DFT results

r2SCAN+rVV10 with HSE06 band edges predicts that the HfSiO4(100)/Pt(111) interface has a Schottky barrier to the conduction band of 3.47 eV. r2SCAN+rVV10 with HSE06 band edges predicts that a film of TiW(111) [bcc (111)] on InSe(0001) (P63/mmc) (remark: this method failed a lab check: a barrier's change between two metals on one substrate) has a Schottky barrier to the conduction band of 0.70 eV and a Schottky barrier to the valence band of 0.42 eV. r2SCAN+rVV10 with HSE06 band edges predicts that 1L-PdSe2 contacted by Ta(100) (remark: the sheet didn't stay whole; this method failed a lab check: a barrier's change between two contacts, against spectra) has a Schottky barrier to the conduction band of 1.308 eV and a Schottky barrier to the valence band of 0.937 eV. r2SCAN with HSE06 band edges predicts that a PdSn3 contact to ZnO(0001) (remark: this method failed its lab check) has a Schottky barrier to the conduction band of -0.27 eV and a Schottky barrier to the valence band of 2.77 eV. r2SCAN+rVV10 with HSE06 band edges gives a film of PrPt2(110) on YF3(010) (remark: this method failed a lab check: a barrier's change between two metals on one substrate; 4f levels left out) a Schottky barrier to the conduction band of 3.43 eV and a Schottky barrier to the valence band of 6.89 eV. DFT-r2SCAN gives F as an interstitial at the interface of C49-TiSi2(010) on Si(001) (1.69×10¹⁴ per cm²) (remark: another sort of site lies lower; a lone dopant may differ; an idealized interface; this method failed its lab check) an electron Schottky barrier height of 0.43 eV and a p-type Schottky barrier height of 0.35 eV. r2SCAN with HSE06 band edges predicts that a Cr3Ga contact to AlN(10-10) (remark: this method failed its lab check) has a Schottky barrier to the conduction band of 2.75 eV and a Schottky barrier to the valence band of 2.85 eV. r2SCAN+rVV10 with HSE06 band edges predicts that a film of PtSi(101) on SiGe(110) (remark: this method failed a lab check: a barrier's change between two metals on one substrate) has a Schottky barrier to the conduction band of 0.87 eV and a Schottky barrier to the valence band of 0.14 eV. r2SCAN+rVV10 with HSE06 band edges gives a film of Mo(110) on cubic HfO2(111) (remark: this method failed a lab check: a barrier's change between two metals on one substrate) a Schottky barrier to the conduction band of 1.45 eV and a Schottky barrier to the valence band of 3.98 eV. r2SCAN+rVV10 with HSE06 band edges gives a film of SrNb4O6(001) on PdSe(001) (remark: this method failed a lab check: a barrier's change between two metals on one substrate) a Schottky barrier to the conduction band of 0.20 eV and a Schottky barrier to the valence band of 0.71 eV. r2SCAN with HSE06 band edges gives an Y5Ge3 contact to Ge(001) a Schottky barrier to the conduction band of 0.32 eV and a Schottky barrier to the valence band of 0.33 eV. r2SCAN+rVV10 with HSE06 band edges gives the Nb2O5(100)/Ag(001) interface a Schottky barrier to the conduction band of 0.33 eV.